- TaIr3 (P63/mmc): r²SCAN unscreened plasma energy of the conduction electrons 5.06 eV, minimum Drude plasma frequency over polarization directions 4.58 eV, total solar absorptance of an opaque surface 45 %, luminous transmittance T_lum for a 10 nm thin film 16 %, spectral extent of optical hyperbolicity 0.00 eV, interband ε2 averaged over 800–2500 nm 23
- trigonal Mg6Pd2Ag (P-3m1): r²SCAN unscreened plasma energy of the conduction electrons 7.27 eV, minimum Drude plasma frequency over polarization directions 6.95 eV, lowest plasmon energy 11.53 eV, −Re(ε)/Im(ε) at a wavelength of 633 nm 0.43, total solar absorptance of an opaque surface 23 %, luminous transmittance T_lum for a 10 nm thin film 27 %
- orthorhombic La2Cu (Cmcm): r²SCAN unscreened plasma energy of the conduction electrons 3.65 eV, minimum Drude plasma frequency over polarization directions 3.00 eV, lowest plasmon energy 10.63 eV, −Re(ε)/Im(ε) at a wavelength of 633 nm 0.61, total solar absorptance of an opaque surface 34 %, luminous transmittance T_lum for a 10 nm thin film 26 %
- tetragonal CeFeGe3 (I4mm): r²SCAN unscreened plasma energy of the conduction electrons 2.87 eV, minimum Drude plasma frequency over polarization directions 2.76 eV, lowest plasmon energy 16.06 eV, total solar absorptance of an opaque surface 46 %, luminous transmittance T_lum for a 10 nm thin film 19 %, spectral extent of optical hyperbolicity 0.00 eV
- tetragonal CaIr2GeSi (I4mm): r²SCAN unscreened plasma energy of the conduction electrons 4.41 eV, minimum Drude plasma frequency over polarization directions 4.02 eV, lowest plasmon energy 16.60 eV, total solar absorptance of an opaque surface 50 %, luminous transmittance T_lum for a 10 nm thin film 30 %, spectral extent of optical hyperbolicity 0.00 eV
- tetragonal Mg5NiZn4 (P4/mmm): r²SCAN unscreened plasma energy of the conduction electrons 7.02 eV, minimum Drude plasma frequency over polarization directions 6.15 eV, lowest plasmon energy 12.18 eV, −Re(ε)/Im(ε) at a wavelength of 633 nm 1.5, total solar absorptance of an opaque surface 18 %, luminous transmittance T_lum for a 10 nm thin film 20 %
- tetragonal BaPdSb (I41md): r2SCAN+rVV10 unscreened plasma energy of the conduction electrons 3.15 eV, minimum Drude plasma frequency over polarization directions 2.65 eV, lowest plasmon energy 11.66 eV, −Re(ε)/Im(ε) at a wavelength of 633 nm 0.08, total solar absorptance of an opaque surface 57 %, luminous transmittance T_lum for a 10 nm thin film 49 %
- monoclinic La4IrPd (P21/m): r²SCAN unscreened plasma energy of the conduction electrons 3.09 eV, minimum Drude plasma frequency over polarization directions 2.75 eV, lowest plasmon energy 10.98 eV, −Re(ε)/Im(ε) at a wavelength of 633 nm 0.52, total solar absorptance of an opaque surface 39 %, luminous transmittance T_lum for a 10 nm thin film 35 %
- tetragonal Ba2Au4Ga3Sn (P-4m2): r²SCAN unscreened plasma energy of the conduction electrons 4.32 eV, minimum Drude plasma frequency over polarization directions 2.99 eV, lowest plasmon energy 10.88 eV, −Re(ε)/Im(ε) at a wavelength of 633 nm 0.54, total solar absorptance of an opaque surface 36 %, luminous transmittance T_lum for a 10 nm thin film 26 %
- cubic Ti4Ru7Sb6 (Im-3m): r²SCAN unscreened plasma energy of the conduction electrons 1.68 eV, lowest plasmon energy 20.05 eV, total solar absorptance of an opaque surface 45 %, luminous transmittance T_lum for a 10 nm thin film 15 %, interband ε2 averaged over 800–2500 nm 32
- Au3Sb (Cmcm): r²SCAN unscreened plasma energy of the conduction electrons 5.64 eV, minimum Drude plasma frequency over polarization directions 5.30 eV, lowest plasmon energy 12.28 eV, −Re(ε)/Im(ε) at a wavelength of 633 nm 0.64, total solar absorptance of an opaque surface 31 %, luminous transmittance T_lum for a 10 nm thin film 22 %
- cubic ZrCo4Ga (F-43m): r²SCAN unscreened plasma energy of the conduction electrons 3.34 eV, lowest plasmon energy 15.80 eV, −Re(ε)/Im(ε) at a wavelength of 633 nm 0.03, total solar absorptance of an opaque surface 39 %, luminous transmittance T_lum for a 10 nm thin film 16 %, interband ε2 averaged over 800–2500 nm 42